crystal & space group & case & method & result \\
\hline
orthorhombic Hf1 N3 Nb1 Ti1 & Imm2 & - & PBEsol & mass density 9.574 g/cm^3; mean nearest-neighbour distance 2.156 Å; length of lattice vector a 3.086 Å; cell parameter along the b axis 4.358 Å; c-axis lattice parameter 9.320 Å; mean bond length between the Nb site and its 6 nearest neighbours 2.212 Å \\
anti-CdCl2-type cesium oxide & - & ε_biax = -2.25% in the (0001) plane, all other strains zero & r2SCAN & electron effective mass m* 0.38 m_e \\